DFT results

W2AlCuO8 in P-3m1, trigonal by HSE06 => ΔHf -2.0 eV atom⁻¹
Ba6K3SbP2O3 in C2/m, monoclinic by LAK (remark: doubtful: it includes the strain energy of another functional's geometry) => ΔHf -1.6 eV atom⁻¹
Pd4Ni2Ge3 in Amm2, orthorhombic, biaxially strained by +2% in the (001) plane, cell otherwise fixed by PBEsol => mean density of states in a window of roughly ±0.2 eV centred on EF 0.346 states/eV per atom, ΔE vs. the undeformed cell 11.59 meV atom⁻¹, direction-averaged in-plane stress σip (positive for tension) 6.556 GPa
Cu2Ni3Ir in P-3m1, trigonal by PET-OMat-S (machine-learned potential) => C44 64.65 GPa, isotropic Poisson ratio (VRH) 0.320, polycrystalline longitudinal elastic wave velocity vl 5.097 km s⁻¹, isotropic aggregate VS 2.623 km s⁻¹, θD^el 384.2 K
Ni2PtCo3 in P2/m, monoclinic, uniaxially strained by +0.75% along [010] by PBEsol => longest Co–neighbour distance in the first coordination sphere 2.583 Å, avg. transverse strain εT -0.197 %
C10H16N2S2 in P-1, triclinic, P = 1 GPa by HSE06+D3 => calculated minimum vertical band gap 3.491 eV
GaZnAu6 in Cmmm, orthorhombic, [010], [100] shear strain component = +0.75% by BEEF-vdW => calculated bandgap 0.0 eV
Zr3HfBe8 in Fmmm, orthorhombic by r²SCAN-L (remark: doubtful: it includes the strain energy of another functional's geometry) => ΔHf -0.2 eV atom⁻¹
NiZn2Li3Na3O6 in P31m, trigonal by LDA+U => largest single-site spin moment (m_max) 1.757 Bohr magnetons
Hf6Sc2AsP3 in Amm2, orthorhombic by LAK => mean density of states in a window of roughly ±0.4 eV centred on EF 0.568 states/eV per atom
Mn5Ta4Y in P4/mmm, tetragonal, using the YHf4Mn5 cell parameters by PBEsol => mean density of states in a window of roughly ±0.2 eV centred on EF 0.853 states/eV per atom, degree of spin polarisation around EF -52.03 %, largest single-site spin moment (m_max) 0.593 Bohr magnetons
SiGe3N4O2 in P1, +3% biaxial strain in the (001) plane by B1WC => calculated bandgap 4.4 eV
C6H12N2O8 in P-1, triclinic by HISS (remark: doubtful) => hole effective mass (harmonic mean over directions) 3.960 m0
LiAg8 in P-3m1, trigonal, uniaxially strained by -0.75% along [0001] by PBEsol => atomic volume 16 Å^3/atom
Cu2MnB4 in Immm, orthorhombic by HSE06 => total magnetic moment per atom 0.4 μB per atom
C12H10Cl2ZnN2O4 in P-1, triclinic, using the C12H10Cl2HgN2O4 cell parameters by rVV10 => hole effective mass (harmonic mean over directions) 4.257 m0